Crystal & Symmetry & Case & Functional & Remark & Overall reaction energy per atom removed [eV] \\
\hline
periodic bulk crystal of GaF3 & R-3c & etch reaction GaF3(s) + PEt3(g) → GaF3(PEt3)(g) & RPBE//r²SCAN+rVV10 & only r2SCAN+rVV10 has a lab check's verdict & -0.31 \\
fluorinated rutile SnO2(110), with 9.3 F per nm² & - & reaction Sn* + 4 F* + 4 SiI4(g) → Sn vacancy + SnI4(g) + 4 SiFI3(g) at a top Sn atom (originally bonded to 5 O and 1 F), 1.29 nm² cell & rev-vdW-DF2//r²SCAN+rVV10 & r2SCAN+rVV10 missed its lab check on which materials etch; sensitive to the slab's thickness & 0.13 \\
periodic bulk crystal of LaCl3 & P63/m & etch reaction LaCl3(s) + 3 Hacnac(g) → La(acnac)3(g) + 3 HCl(g) (acnac = 4-iminopent-2-en-2-olate) & HSE06-D3(BJ)//r²SCAN+rVV10 & only r2SCAN+rVV10 has a lab check's verdict & 4.02 \\
HfF4(-111) & - & reaction Hf* + 4 F* + 3 Hhfac(g) → Hf vacancy + HfF(hfac)3(g) + 3 HF(g) at a top Hf atom (originally bonded to 6 F), 1.78 nm² cell & HSE06-D3(BJ)//r²SCAN+rVV10 & r2SCAN+rVV10 missed its lab check on which materials etch & 2.33 \\
ScF3 (100) facet at its site of sixfold coordination & - & reaction Sc* + 3 F* + Si(CH3)3(OCH3)(g) → Sc vacancy + ScF2(OCH3)(g) + SiF(CH3)3(g) at a top Sc atom (originally bonded to 6 F), 1.62 nm² cell & rev-vdW-DF2//r²SCAN+rVV10 & r2SCAN+rVV10 missed its lab check on which materials etch; includes a rearrangement of the surface; the vacancy's form may be peculiar to r2SCAN+rVV10 & 4.30 \\
six-coordinate site of α-AlF3(01-12) & - & reaction Al* + 3 F* + 2 SiBr4(g) → Al vacancy + AlFBr2(g) + 2 SiFBr3(g) at a top Al atom (originally bonded to 6 F), 1.92 nm² cell & RPBE//r²SCAN+rVV10 & r2SCAN+rVV10 missed its lab check on which materials etch & 2.79 \\
β-ZrF4(100) with one extra ZrF4 unit & - & reaction Zr* + 4 F* + 2 CF3COOH(g) → ZrF2(CF3COO)2(g) + 2 HF(g) at the added Zr atom (originally bonded to 6 F), 1.54 nm² cell & RPBE//r²SCAN+rVV10 & r2SCAN+rVV10 missed its lab check on which materials etch & 0.71 \\
F-terminated m-ZrO2(-111) (18.0 F nm⁻²) & - & reaction Zr* + 4 F* + CH4(g) → Zr vacancy + ZrF3(CH3)(g) + HF(g) at a top Zr atom (originally bonded to 6 F; already out on the surface, 6.4 Å from its lattice site), in a rebuilt form of the surface, 1.33 nm² cell & ωB97M-V//r²SCAN+rVV10 & r2SCAN+rVV10 missed its lab check on which materials etch; the surface has many rebuilt forms, and lower ones may exist; the surface is metastable, as it has a lower form & 4.86 \\
(001) SnF4 surface & - & reaction Sn* + 4 F* + 3 SiBr4(g) → Sn vacancy + SnFBr3(g) + 3 SiFBr3(g) at a top Sn atom (originally bonded to 6 F), 1.65 nm² cell & rev-vdW-DF2//r²SCAN+rVV10 & r2SCAN+rVV10 missed its lab check on which materials etch & 0.15 \\
fluorinated β-Ga2O3(010) with 11.6×10¹⁴ F/cm² & - & reaction Ga* + 3 F* + 3 Hdmae(g) → Ga vacancy + Ga(dmae)3(g) + 3 HF(g) (dmae = 2-dimethylaminoethoxide) at a top Ga atom (originally bonded to 3 F and 2 O), 1.37 nm² cell & HSE06-D3(BJ)//r²SCAN+rVV10 & r2SCAN+rVV10 missed its lab check on which materials etch; the surface is metastable, as it has a lower form & 3.68 \\